crystal; symmetry; theory; formation energy from the elements [eV atom⁻¹]
intermetallic Sc2CuGa3; P3m1, #156; N12; -0.62